Calculations on ordered NbMo0.5W0.5SSe3 in Pmm2 (superlattice period 1 + 1) with r²SCAN+rVV10 yield an avg. distance from Mo to its 6 NNs of 2.540 Å.

Calculations on ordered Mo0.5W0.5Se0.25Te1.75 in Pm (superlattice period 2 + 2) with rev-vdW-DF2 yield an avg. distance from Mo to its 6 NNs of 2.708 Å and an avg. distance from W to its 6 NNs of 2.714 Å.